{"formula": "the sublimation Ag4(C10H17N2)4(s) → Ag4(C10H17N2)4(g) (C10H17N2 has SMILES CC1(C)CC2CC(C)(C)[N-]C2=N1)", "case": "molecular crystal, space group Fddd, 2 formula units per primitive cell, an ordered model of a disordered crystal", "xc": "rev-vdW-DF2", "remark": "this method missed its lab check on differences between like compounds; probably too high, as the crystal has no thermal expansion or disorder", "solid-to-vapor entropy change at 1 bar and 298 K [J/(mol K)]": 307}